Calculated properties

r²SCAN gives tetragonal NbWGe4 (P4/mmm, #123) a density of states within about 0.2 eV of the Fermi energy of 0.283 states/eV per atom, a direction-averaged Drude plasma frequency of 3.942 eV, a Drude plasma frequency for light polarized in the basal plane of 4.458 eV, a ħω_p,c of 2.621 eV, a ρ_0λ averaged over transport directions of 19.94 10⁻¹⁶ Ω m² and an ab-plane ρ × λ of 15.66 10⁻¹⁶ Ω m².

GGA-PBE predicts that cubic tantalum monocarbide has a density of states within about 0.2 eV of the Fermi energy of 0.321 states/eV per atom and an average v_F of 9.445 10⁵ m/s.

LDA (VWN)+SOC gives Heusler TiNi2Sn a density of states within about 0.2 eV of the Fermi energy of 0.653 states/eV per atom and an average v_F of 3.112 10⁵ m/s.

r2SCAN+SOC gives Ti2TaWN2 (P4mm) a density of states within about 0.2 eV of the Fermi energy of 0.792 states/eV per atom.

AM05 gives ZrS (P4/nmm) a density of states within about 0.2 eV of the Fermi energy of 0.663 states/eV per atom.

optB86b-vdW predicts that hexagonal Ni3CuIn2 (P-6m2, #187) has a density of states within about 0.2 eV of the Fermi energy of 0.484 states/eV per atom.

LDA predicts that trigonal InAuPdCu (P3m1, #156) (in the unit cell of InAuPdSn) has a density of states within about 0.2 eV of the Fermi energy of 0.350 states/eV per atom and an average v_F of 7.528 10⁵ m/s.

WC predicts that fluorite-type AuGa2 (at 5 GPa) has a density of states within about 0.2 eV of the Fermi energy of 0.285 states/eV per atom and an average v_F of 11.46 10⁵ m/s.

GGA-PBEsol gives D022 titanium trialuminide (I4/mmm, #139) a density of states within about 0.2 eV of the Fermi energy of 0.430 states/eV per atom, an average v_F of 4.643 10⁵ m/s, a direction-averaged Drude plasma frequency of 4.243 eV, a Drude plasma frequency for light polarized in the basal plane of 4.370 eV, a ħω_p,c of 3.975 eV and a ρ_0λ averaged over transport directions of 14.48 10⁻¹⁶ Ω m².

r²SCAN predicts that fluorite-type vanadium dihydride (-1% biaxial strain parallel to (001)) has a density of states within about 0.2 eV of the Fermi energy of 0.453 states/eV per atom, an average v_F of 3.574 10⁵ m/s, a direction-averaged Drude plasma frequency of 5.193 eV, a Drude plasma frequency for light polarized in the basal plane of 5.119 eV, a ħω_p,c of 5.339 eV and a ρ_0λ averaged over transport directions of 7.044 10⁻¹⁶ Ω m².

LDA predicts that GaCu (P3m1) has a density of states within about 0.2 eV of the Fermi energy of 0.291 states/eV per atom and an average v_F of 9.161 10⁵ m/s.

WC gives trigonal Hf3MoAl2N2 (P3m1, #156) a density of states within about 0.2 eV of the Fermi energy of 0.334 states/eV per atom.

r²SCAN predicts that trigonal TiNbC2 (P-3m1, #164) has a density of states within about 0.2 eV of the Fermi energy of 0.327 states/eV per atom and an average v_F of 5.216 10⁵ m/s.

LDA gives fluorite-type platinum dialuminide (at 3 GPa) a density of states within about 0.2 eV of the Fermi energy of 0.382 states/eV per atom and an average v_F of 10.05 10⁵ m/s.

r²SCAN predicts that cubic gold (Fm-3m, #225) has a density of states within about 0.2 eV of the Fermi energy of 0.271 states/eV per atom and an average v_F of 14.23 10⁵ m/s.

LDA (VWN) gives LiNi2Si (Fm-3m) a density of states within about 0.2 eV of the Fermi energy of 0.569 states/eV per atom and an average v_F of 5.218 10⁵ m/s.

LDA gives Cu3Au-type Pt3Sn (+1% biaxial strain parallel to (001)) a density of states within about 0.2 eV of the Fermi energy of 0.291 states/eV per atom and an average v_F of 3.171 10⁵ m/s.

As measured, Ag (Fm-3m) has a plasma energy of 8.81 eV and a plasma energy of 9.2 eV (Drude plasma energy). GGA-PBEsol gives dhcp elemental silver a density of states within about 0.2 eV of the Fermi energy of 0.274 states/eV per atom, an average v_F of 13.50 10⁵ m/s, a direction-averaged Drude plasma frequency of 8.944 eV, a Drude plasma frequency for light polarized in the basal plane of 8.917 eV, a ħω_p,c of 8.998 eV and a ρ_0λ averaged over transport directions of 8.536 10⁻¹⁶ Ω m².

r²SCAN gives trigonal HfMoN (P3m1, #156) a density of states within about 0.2 eV of the Fermi energy of 0.311 states/eV per atom, an average v_F of 5.803 10⁵ m/s, a modulus of rigidity (Hill average) of 127.5 GPa, a Hill Young's modulus E_H of 324.2 GPa, a C11 of 433.6 GPa and a C12 of 110.6 GPa.

GGA-PBEsol gives AlB2-type niobium diboride (at 4 GPa) a density of states within about 0.2 eV of the Fermi energy of 0.333 states/eV per atom, an average v_F of 8.364 10⁵ m/s, a direction-averaged Drude plasma frequency of 8.611 eV, a Drude plasma frequency for light polarized in the basal plane of 8.450 eV, a ħω_p,c of 8.923 eV and a ρ_0λ averaged over transport directions of 5.982 10⁻¹⁶ Ω m².

GGA-PBEsol predicts that CrB-type calcium monosilicide (at 8 GPa) has a density of states within about 0.2 eV of the Fermi energy of 0.453 states/eV per atom, a direction-averaged Drude plasma frequency of 3.150 eV and a ρ_0λ averaged over transport directions of 21.82 10⁻¹⁶ Ω m².

GGA-PBE predicts that AlB2-type tantalum diboride (P6/mmm, #191) (uniaxial strain ∥ [11-20]: -1.2%) has a density of states within about 0.2 eV of the Fermi energy of 0.350 states/eV per atom, an average v_F of 8.481 10⁵ m/s, an E_strained − E_unstrained of 2.315 meV/atom and an applied uniaxial stress (σ > 0 for tension) of -6.215 GPa.

rev-vdW-DF2 gives hexagonal AgCu2Al (P-6m2, #187) a density of states within about 0.2 eV of the Fermi energy of 0.355 states/eV per atom and an average v_F of 9.339 10⁵ m/s.

GGA-PBEsol predicts that tetragonal NiIn2 (I4/mcm, #140) has a density of states within about 0.2 eV of the Fermi energy of 0.446 states/eV per atom, a direction-averaged Drude plasma frequency of 6.517 eV, a Drude plasma frequency for light polarized in the basal plane of 6.966 eV, a ħω_p,c of 5.511 eV, a ρ_0λ averaged over transport directions of 10.31 10⁻¹⁶ Ω m² and an ab-plane ρ × λ of 9.498 10⁻¹⁶ Ω m².

BLYP gives tetragonal HfTi3C4 (P4/mmm, #123) a density of states within about 0.2 eV of the Fermi energy of 0.155 states/eV per atom.

GGA-PBEsol predicts that hexagonal Nb3MoN4 (P-6m2, #187) has a density of states within about 0.2 eV of the Fermi energy of 0.263 states/eV per atom, a modulus of rigidity (Hill average) of 183.6 GPa, a Hill Young's modulus E_H of 468.5 GPa, a C11 of 613.8 GPa, a C12 of 230.6 GPa and a C13 of 201.5 GPa.

When ScRu (Pm-3m) is measured, the Young's modulus is 155 GPa (B2). AM05 predicts that CsCl-type ScRu has a density of states within about 0.2 eV of the Fermi energy of 0.910 states/eV per atom, an average v_F of 5.257 10⁵ m/s, a modulus of rigidity (Hill average) of 57.29 GPa, a Hill Young's modulus E_H of 153.0 GPa, a C11 of 253.3 GPa and a C12 of 106.1 GPa.

GGA-PBEsol predicts that B2 MgAu (Pm-3m) (-0.8% uniaxial strain along [001]) has a density of states within about 0.2 eV of the Fermi energy of 0.271 states/eV per atom, an average v_F of 13.04 10⁵ m/s, a direction-averaged Drude plasma frequency of 8.821 eV, a Drude plasma frequency for light polarized in the basal plane of 8.833 eV, a ħω_p,c of 8.798 eV and a ρ_0λ averaged over transport directions of 8.741 10⁻¹⁶ Ω m².

GGA-PBEsol gives tetragonal TiTaNb2C4 (I-4m2, #119) a density of states within about 0.2 eV of the Fermi energy of 0.329 states/eV per atom, a modulus of rigidity (Hill average) of 227.9 GPa, a Hill Young's modulus E_H of 551.0 GPa, a C11 of 716.2 GPa, a C12 of 111.3 GPa and a C13 of 117.0 GPa.

LDA predicts that tetragonal hafnium dihydride has a density of states within about 0.2 eV of the Fermi energy of 0.164 states/eV per atom, an average v_F of 5.105 10⁵ m/s, a direction-averaged Drude plasma frequency of 4.106 eV, a Drude plasma frequency for light polarized in the basal plane of 4.066 eV, a ħω_p,c of 4.186 eV and a ρ_0λ averaged over transport directions of 18.38 10⁻¹⁶ Ω m².

r²SCAN predicts that trigonal HfTaCN (P3m1, #156) has a density of states within about 0.2 eV of the Fermi energy of 0.178 states/eV per atom and an average v_F of 4.955 10⁵ m/s.

r²SCAN gives AlB2-type ZrB2 (P6/mmm) a density of states within about 0.2 eV of the Fermi energy of 0.094 states/eV per atom.